Calculated properties

harmonic transition-state theory on optB88-vdW//rev-vdW-DF2 run on SiCl₂* → SiCl* + Cl* on Si-precovered Ni/Si-terminated NiSi(111) (13.0 Si/nm²), surface cell area 1.16 nm² (remark: the same calculation in rev-vdW-DF2 missed its lab check on clean surfaces' barriers) finished: log10 of the rate constant of the forward reaction in s⁻¹ at 200 °C = 6.3, log10 of the rate constant of the forward reaction in s⁻¹ at 300 °C = 7.5, log10 of the rate constant of the forward reaction in s⁻¹ at 400 °C = 8.3, log10 of the site-normalized backward rate constant in s⁻¹ at unit coverages, 300 °C = 5.8, log10 of the reactive uptake coefficient per gas-surface collision at T = 300 °C = 0.0
harmonic transition-state theory on optB88-vdW//rev-vdW-DF2 run on conversion of adsorbed MoO(OH) and adsorbed hydrogen into adsorbed MoO and adsorbed H₂O on Mo(110) (remark: the same calculation in rev-vdW-DF2 missed its lab check on barriers; the saddle is only one stage's, and another may be higher; DFT didn't follow the whole path) finished: log10 of the forward rate constant in s⁻¹ at 200 °C, per site at unit coverages = -7.3, log10 of the forward rate constant in s⁻¹ at 300 °C, per site at unit coverages = -3.6, log10 of the forward rate constant in s⁻¹ at 400 °C, per site at unit coverages = -1.0, log10 of the site-normalized backward rate constant in s⁻¹ at unit coverages, 300 °C = 10.1
harmonic transition-state theory on rev-vdW-DF2 run on SiF₃(ads) → SiF₂(ads) + F(ads) on CoSi(100) with mixed Co/Si termination (remark: this method missed its lab check on barriers) finished: log10 of the rate constant of the forward reaction in s⁻¹ at 200 °C = 5.7, log10 of the rate constant of the forward reaction in s⁻¹ at 300 °C = 6.9, log10 of the rate constant of the forward reaction in s⁻¹ at 400 °C = 7.7, log10 of the site-normalized backward rate constant in s⁻¹ at unit coverages, 300 °C = 10.8
harmonic transition-state theory on optB88-vdW//rev-vdW-DF2 run on loss of one Cl atom from adsorbed BH₂Cl to the Ru(0001) surface, leaving BH₂* and Cl* (remark: the same calculation in rev-vdW-DF2 missed its lab check on barriers) finished: log10 of the rate constant of the forward reaction in s⁻¹ at 200 °C = 10.1, log10 of the rate constant of the forward reaction in s⁻¹ at 300 °C = 10.6, log10 of the rate constant of the forward reaction in s⁻¹ at 400 °C = 11.0, log10 of the site-normalized backward rate constant in s⁻¹ at unit coverages, 300 °C = 6.5, log10 of the reactive uptake coefficient per gas-surface collision at T = 300 °C = 0.0
harmonic transition-state theory on optB88-vdW//rev-vdW-DF2 run on reaction Ir(CH2CHCHCH2)(Cp)* + H* → Ir(CH2CHCHCH2)* + CpH* on Ir(111) (remark: the same calculation in rev-vdW-DF2 missed its lab check on barriers; the path may rise further; only an estimate, as no saddle converged) finished: log10 of the forward rate constant in s⁻¹ at 200 °C, per site at unit coverages = 2.0, log10 of the forward rate constant in s⁻¹ at 300 °C, per site at unit coverages = 4.0, log10 of the forward rate constant in s⁻¹ at 400 °C, per site at unit coverages = 5.5, log10 of the site-normalized backward rate constant in s⁻¹ at unit coverages, 300 °C = -17.1
harmonic transition-state theory on RPBE//rev-vdW-DF2 run on *SiClF₂ → *SiF₂ + *Cl on NiSi₂(111) (Si-terminated) finished: log10 of the rate constant of the forward reaction in s⁻¹ at 200 °C = 1.9, log10 of the rate constant of the forward reaction in s⁻¹ at 300 °C = 3.7, log10 of the rate constant of the forward reaction in s⁻¹ at 400 °C = 5.0, log10 of the site-normalized backward rate constant in s⁻¹ at unit coverages, 300 °C = 5.3
harmonic transition-state theory on RPBE//rev-vdW-DF2 run on the reaction Ta(N(CH3)2)4N* → Ta(N(CH3)2)3N* + N(CH3)2* on N-terminated ε-TaN(10-11) (remark: no saddle, as the path falls straight to the products) finished: log10 of the rate constant of the forward reaction in s⁻¹ at 200 °C = 13.0, log10 of the rate constant of the forward reaction in s⁻¹ at 300 °C = 13.1, log10 of the rate constant of the forward reaction in s⁻¹ at 400 °C = 13.1, log10 of the site-normalized backward rate constant in s⁻¹ at unit coverages, 300 °C = -10.6
harmonic transition-state theory on RPBE//rev-vdW-DF2 run on dissociation step *Ni(CO)₄ → *Ni(CO)₃ + *CO on the (110) facet of NiAl terminated by both Al and Ni (remark: the reactant is unbound in this method, so this means little) finished: log10 of the rate constant of the forward reaction in s⁻¹ at 200 °C = 9.5, log10 of the rate constant of the forward reaction in s⁻¹ at 300 °C = 10.0, log10 of the rate constant of the forward reaction in s⁻¹ at 400 °C = 10.4
harmonic transition-state theory on optB88-vdW//rev-vdW-DF2 run on reaction Rh(acac)(cod)* + H* → Rh(cod)* + Hacac* on Rh(111) precovered with 10.2 H per nm², 1.57 nm² cell, Hacac: acetylacetone (enol), acac: acetylacetonate, cod: 1,5-cyclooctadiene (remark: the same calculation in rev-vdW-DF2 missed its lab check on clean surfaces' barriers; the barrier may be too low, as DFT didn't follow the whole path; DFT didn't follow the whole path; may be too fast, as any rise to the separated fragments isn't counted) finished: log10 of the forward rate constant in s⁻¹ at 200 °C, per site at unit coverages = 1.6, log10 of the forward rate constant in s⁻¹ at 300 °C, per site at unit coverages = 3.8, log10 of the forward rate constant in s⁻¹ at 400 °C, per site at unit coverages = 5.5
harmonic transition-state theory on r2SCAN+rVV10//rev-vdW-DF2 run on CHC(a) → CH(a) + C(a), IrAl(110), Al/Ir termination (remark: the same calculation in rev-vdW-DF2 missed its lab check on barriers) finished: log10 of the rate constant of the forward reaction in s⁻¹ at 200 °C = -10.0, log10 of the rate constant of the forward reaction in s⁻¹ at 300 °C = -6.0, log10 of the rate constant of the forward reaction in s⁻¹ at 400 °C = -3.1, log10 of the site-normalized backward rate constant in s⁻¹ at unit coverages, 300 °C = 2.4
harmonic transition-state theory on RPBE//rev-vdW-DF2 run on loss of one H atom from adsorbed CH₃C(CH₂)OH to the Ni(111) surface, leaving CH₃C(CH)OH* and H* finished: log10 of the rate constant of the forward reaction in s⁻¹ at 200 °C = 6.7, log10 of the rate constant of the forward reaction in s⁻¹ at 300 °C = 7.8, log10 of the rate constant of the forward reaction in s⁻¹ at 400 °C = 8.6, log10 of the site-normalized backward rate constant in s⁻¹ at unit coverages, 300 °C = 4.9, log10 of the reactive uptake coefficient per gas-surface collision at T = 300 °C = -10.3
harmonic transition-state theory on r2SCAN+rVV10//rev-vdW-DF2 run on SiClF₃* dissociation to SiF₃* + Cl* on Ni-terminated δ-Ni₂Si(100) (cell axes ordered b < a < c) (remark: the same calculation in rev-vdW-DF2 missed its lab check on barriers) finished: log10 of the rate constant of the forward reaction in s⁻¹ at 200 °C = 9.1, log10 of the rate constant of the forward reaction in s⁻¹ at 300 °C = 9.7, log10 of the rate constant of the forward reaction in s⁻¹ at 400 °C = 10.0, log10 of the site-normalized backward rate constant in s⁻¹ at unit coverages, 300 °C = 1.5, log10 of the reactive uptake coefficient per gas-surface collision at T = 300 °C = -1.0